intermetallic Ba2Pd5In4 (Fmmm, no. 69) by r²SCAN => hyperbolic bandwidth 0.00 eV, interband ε2 averaged over 800–2500 nm 41
intermetallic Sr2RhIr3Sn4 (P-4m2, no. 115) by r²SCAN => hyperbolic bandwidth 0.00 eV, interband ε2 averaged over 800–2500 nm 42
Ba2Au6SnSb (C2/m) by r²SCAN => hyperbolic bandwidth 0.00 eV, interband ε2 averaged over 800–2500 nm 37
intermetallic Hf3CuAu2Zn3 (P-62m, no. 189) by r²SCAN => hyperbolic bandwidth 0.15 eV, interband ε2 averaged over 800–2500 nm 32
Ni4Be3Si (R-3m) by r²SCAN => hyperbolic bandwidth 0.00 eV, interband ε2 averaged over 800–2500 nm 22
intermetallic CaNiCu2 (R3m, no. 160) by r²SCAN => hyperbolic bandwidth 0.00 eV, interband ε2 averaged over 800–2500 nm 13
intermetallic LaPtIn4 (Cmcm, no. 63) by r²SCAN => hyperbolic bandwidth 0.00 eV, interband ε2 averaged over 800–2500 nm 43
intermetallic Mo2Fe3Ni (P63/mmc, no. 194) by r²SCAN => hyperbolic bandwidth 0.00 eV, interband ε2 averaged over 800–2500 nm 68